{"compound": "calcium zirconium sulfide (CaZrS2)", "space_group": "R-3m, rhombohedral", "method": "r2SCAN", "mean imaginary relative permittivity ε″ due to interband transitions in the 800–2500 nm range": 2.6, "average 700–1350 nm optical absorption per particle volume for a small spherical nanoparticle in water [μm² per μm³]": 9.4, "average 400–700 nm optical absorption per particle volume for a small spherical nanoparticle in water [μm² per μm³]": 40.7}
{"compound": "calcium nickel silicide (Ca6Ni2Si)", "space_group": "P-3m1, trigonal", "method": "r2SCAN", "mean imaginary relative permittivity ε″ due to interband transitions in the 800–2500 nm range": 19.1, "average 700–1350 nm optical absorption per particle volume for a small spherical nanoparticle in water [μm² per μm³]": 6.6, "average 400–700 nm optical absorption per particle volume for a small spherical nanoparticle in water [μm² per μm³]": 60.7}
{"compound": "strontium nickel arsenide (SrNi2As2)", "space_group": "I4/mmm, tetragonal", "method": "r2SCAN", "mean imaginary relative permittivity ε″ due to interband transitions in the 800–2500 nm range": 25.6, "average 700–1350 nm optical absorption per particle volume for a small spherical nanoparticle in water [μm² per μm³]": 8.7, "average 400–700 nm optical absorption per particle volume for a small spherical nanoparticle in water [μm² per μm³]": 28.8}
{"compound": "molybdenum nickel boride (Mo3NiB3)", "space_group": "Cmcm, orthorhombic", "method": "r2SCAN", "mean imaginary relative permittivity ε″ due to interband transitions in the 800–2500 nm range": 47.1, "average 700–1350 nm optical absorption per particle volume for a small spherical nanoparticle in water [μm² per μm³]": 3.8, "average 400–700 nm optical absorption per particle volume for a small spherical nanoparticle in water [μm² per μm³]": 11.7}
{"compound": "magnesium titanium nitride (MgTi4N5)", "space_group": "Immm, orthorhombic", "method": "r2SCAN", "mean imaginary relative permittivity ε″ due to interband transitions in the 800–2500 nm range": 20.1, "average 700–1350 nm optical absorption per particle volume for a small spherical nanoparticle in water [μm² per μm³]": 9.5, "average 400–700 nm optical absorption per particle volume for a small spherical nanoparticle in water [μm² per μm³]": 26.4}
{"compound": "cesium ruthenium arsenide (CsRu2As2)", "space_group": "I4/mmm, tetragonal", "method": "r2SCAN", "mean imaginary relative permittivity ε″ due to interband transitions in the 800–2500 nm range": 7.4, "average 700–1350 nm optical absorption per particle volume for a small spherical nanoparticle in water [μm² per μm³]": 6.3, "average 400–700 nm optical absorption per particle volume for a small spherical nanoparticle in water [μm² per μm³]": 13.6}
{"compound": "tantalum vanadium carbide (TaVC2)", "space_group": "R-3m, rhombohedral", "method": "r2SCAN", "mean imaginary relative permittivity ε″ due to interband transitions in the 800–2500 nm range": 46.9, "average 700–1350 nm optical absorption per particle volume for a small spherical nanoparticle in water [μm² per μm³]": 5.4, "average 400–700 nm optical absorption per particle volume for a small spherical nanoparticle in water [μm² per μm³]": 14.9}
{"compound": "Na8Pd3As", "space_group": "R3m", "method": "r2SCAN", "mean imaginary relative permittivity ε″ due to interband transitions in the 800–2500 nm range": 24.6, "average 700–1350 nm optical absorption per particle volume for a small spherical nanoparticle in water [μm² per μm³]": 9.2, "average 400–700 nm optical absorption per particle volume for a small spherical nanoparticle in water [μm² per μm³]": 52.2}